DFT results

[r2SCAN] SnInBiTe4, isolated sheet (remark: doubtful): ionization energy = 5.32 eV